Simulation summary

According to DFT-r2SCAN, SnFeRe₂ (No. 216) has a largest atomic magnetic moment of 2.63 μ_B, a μ_0M of 0.55 T, a magnitude of the spin polarisation P at the Fermi energy of 16 % and an energy by which FM order is favored over the best competing order of 7 meV per magnetic atom.